Calculated properties

We ran rVV10 on GeSbTe3 (R3m, No. 160) and found that its electronic density of states near the Fermi level (within about 0.2 eV) is 0.625 states/eV per atom.
We ran DFT (r2SCAN) on the (010) surface plane of CoMoNbTi (Imm2, No. 44) (t_film = 8.5 Å) and found that its electronic density of states near the Fermi level (within about 0.2 eV) is 1.064 states/eV per atom.
When the (10-11) surface of Ti4In3 (P63/m) (7.8 Å film) is calculated with DFT (r2SCAN), the electronic density of states near the Fermi level (within about 0.2 eV) is 1.110 states/eV per atom.
We ran DFT-PBEsol on the (10-10) surface of KAg2 (P63/mmc) (9.9 Å film) and found that its electronic density of states near the Fermi level (within about 0.2 eV) is 0.334 states/eV per atom.
When the (11-20) surface of HfZrN (P3m1) (11.3 Å film) is calculated with DFT (r2SCAN), the electronic density of states near the Fermi level (within about 0.2 eV) is 0.645 states/eV per atom.
When the (101) surface plane of Co2Fe6N (I4/mmm, No. 139) (t_film = 8.2 Å) is calculated with DFT-PBEsol, the electronic density of states near the Fermi level (within about 0.2 eV) is 0.997 states/eV per atom, the spin polarization near the Fermi level is -44.31 % and the max. atomic spin moment m_s is 2.369 μB.
When the (11-20) surface of Sn3Ge4C (P3m1) (6.1 Å film) is calculated with hybrid DFT (HSE06) (remark: doubtful), the electronic density of states near the Fermi level (within about 0.2 eV) is 0.180 states/eV per atom.
We ran BEEF-vdW on a (101) film of Co2BaN2 (film thickness ~8 Å, plane indexed on the ordered lattice, Cu replacing the outermost Co atoms) and found that its electronic density of states near the Fermi level (within about 0.2 eV) is 0.501 states/eV per atom, its spin polarization near the Fermi level is -24.85 % and its max. atomic spin moment m_s is 0.862 μB.
We ran DFT-PBEsol on Pt2Nb3Ti4 (P-3m1, No. 164) and found that its electronic density of states near the Fermi level (within about 0.2 eV) is 0.607 states/eV per atom, its arithmetic mean of the Voigt and Reuss shear moduli is 87.37 GPa, its Young's modulus (Voigt–Reuss–Hill average) is 226.8 GPa, its second-order elastic constant C11 is 301.2 GPa, its second-order elastic constant C12 is 139.1 GPa and its second-order elastic constant C13 is 129.6 GPa.
We ran DFT (r2SCAN) on the (11-20) surface plane of PtLuP (P-6m2, No. 187) (t_film = 6.1 Å) and found that its electronic density of states near the Fermi level (within about 0.2 eV) is 0.296 states/eV per atom.
When the (010) surface plane of AlCu2Ba (Pmmn, No. 59) (t_film = 13.9 Å) is calculated with DFT (r2SCAN) (remark: doubtful), the electronic density of states near the Fermi level (within about 0.2 eV) is 0.550 states/eV per atom.
When a sheet of V2PdTe6 (C2/m, No. 12) (1-layer) is calculated with r2SCAN+rVV10, the electronic density of states near the Fermi level (within about 0.2 eV) is 0.489 states/eV per atom, the spin polarization near the Fermi level is 59.24 % and the max. atomic spin moment m_s is 1.693 μB.